DFT results

AsGa (F4̄3m, #216), ordered substitutional alloy with Si occupying 1/8 of the Ga sites, neutral Ga₇SiAs₈ supercell, space group F4̄3m, (111)[112̄] shear, all other stress components relaxed | r2SCAN | change in volume when sheared to 21% strain: -2.2 % | change in volume when sheared to 24.5% strain: -2.7 % | change in volume when sheared to 28% strain: -3.2 % | change in volume when sheared to 31.5% strain: -3.8 % | change in volume when sheared to 35% strain: -4.5 % | change in volume when sheared to 38.5% strain: -5.2 %
InP (P6₃mc, #186), WZ, (0001)[21̄1̄0] shear loading, other σij = 0 | r2SCAN | change in volume when sheared to 21% strain: -1.4 % | change in volume when sheared to 24.5% strain: -1.9 % | change in volume when sheared to 28% strain: -2.6 % | change in volume when sheared to 31.5% strain: -3.4 % | change in volume when sheared to 33.2% strain: -3.8 % | change in volume when sheared to 35% strain: -4.2 %
GaN (F4̄3m, #216), sheared along [11̄0] on (111), cell otherwise free to relax | r2SCAN | change in volume when sheared to 38.5% strain: -5.4 % | change in volume when sheared to 42% strain: -6.6 %
W (Im-3m), ordered alloy with Ta on 1 of 16 W sites, neutral W15Ta cell of symmetry Pm-3m, in tension along [100], other stresses relaxed | r2SCAN | relative change in volume ΔV/V0 under 1% tensile strain: 0.5 % | relative change in volume ΔV/V0 under 2.5% tensile strain: 1.2 % | relative change in volume ΔV/V0 under 5% tensile strain: 2.2 % | relative change in volume ΔV/V0 under 7.5% tensile strain: 3.3 % | relative change in volume ΔV/V0 under 10% tensile strain: 4.1 % | relative change in volume ΔV/V0 under 12.5% tensile strain: 4.8 %
FLi (Fm3̄m, #225), sheared along [110] on (001), cell otherwise free to relax | r2SCAN | change in volume when sheared to 1.4% strain: 0.0 % | change in volume when sheared to 3.5% strain: -0.1 % | change in volume when sheared to 7% strain: 0.0 % | change in volume when sheared to 10.5% strain: 0.1 % | change in volume when sheared to 14% strain: 0.3 % | change in volume when sheared to 17.5% strain: 0.7 %
AsIn (F4̄3m, #216), [100] tensile test at a constant confining pressure of 8 GPa, other stresses relaxed, stress and strain measured from the hydrostatically compressed state | r2SCAN | relative change in volume ΔV/V0 under 1% tensile strain: 0.2 % | relative change in volume ΔV/V0 under 2.5% tensile strain: 0.4 % | relative change in volume ΔV/V0 under 5% tensile strain: 0.9 % | relative change in volume ΔV/V0 under 7.5% tensile strain: 1.4 % | relative change in volume ΔV/V0 under 10% tensile strain: 1.9 % | relative change in volume ΔV/V0 under 12.5% tensile strain: 2.4 %
Al₃Ta (I4/mmm, #139), D0₂₂ type, tensile loading along [001] superimposed on 4 GPa hydrostatic pressure held fixed, remaining stresses relaxed, stress and strain referred to the pressurized reference state | r2SCAN | relative change in volume ΔV/V0 under 1% tensile strain: 0.7 % | relative change in volume ΔV/V0 under 2.5% tensile strain: 1.7 % | relative change in volume ΔV/V0 under 5% tensile strain: 3.6 % | relative change in volume ΔV/V0 under 7.5% tensile strain: 5.5 % | relative change in volume ΔV/V0 under 10% tensile strain: 7.4 % | relative change in volume ΔV/V0 under 12.5% tensile strain: 9.5 %
Co (P6₃/mmc, #194), [0001] tensile test at a constant confining pressure of 4 GPa, other stresses relaxed, stress and strain measured from the hydrostatically compressed state | PBEsol (remark: past the first instability in PBEsol) | relative change in volume ΔV/V0 under 27.5% tensile strain: 18.9 % | relative change in volume ΔV/V0 under 30% tensile strain: 20.9 % | relative change in volume ΔV/V0 under 32.5% tensile strain: 22.7 % | relative change in volume ΔV/V0 under 35% tensile strain: 24.8 %
CuZn (Pm3̄m, #221), sheared along [1̄1̄1] on (112), cell otherwise free to relax | r2SCAN | change in volume when sheared to 1.4% strain: 0.0 % | change in volume when sheared to 3.5% strain: 0.0 % | change in volume when sheared to 4.4% strain: 0.0 % | change in volume when sheared to 5.2% strain: 0.0 % | change in volume when sheared to 5.7% strain: 0.0 % | change in volume when sheared to 6.1% strain: 0.0 %
PdSi (Pnma), MnP-type structure, axes b < a < c, in shear on (001) along [010], other stresses relaxed | r2SCAN (remark: the structure may change to another form before the highest stress; past the first instability in r2SCAN) | change in volume when sheared to 17.5% strain: 0.8 % | change in volume when sheared to 21% strain: 0.8 % | change in volume when sheared to 24.5% strain: 0.9 % | change in volume when sheared to 26.6% strain: 1.0 % | change in volume when sheared to 28% strain: 1.2 % | change in volume when sheared to 29.8% strain: 1.3 %
Ge (Fd3̄m, #227), ordered substitutional alloy with Se occupying 1/16 of the Ge sites, Ge₁₅Se (F4̄3m), uncharged cell, stretched in the [111] direction with all other strains free to relax | r2SCAN | relative change in volume ΔV/V0 under 1% tensile strain: 0.5 % | relative change in volume ΔV/V0 under 2.5% tensile strain: 1.2 % | relative change in volume ΔV/V0 under 5% tensile strain: 2.6 % | relative change in volume ΔV/V0 under 7.5% tensile strain: 4.1 % | relative change in volume ΔV/V0 under 10% tensile strain: 5.8 % | relative change in volume ΔV/V0 under 12.5% tensile strain: 7.7 %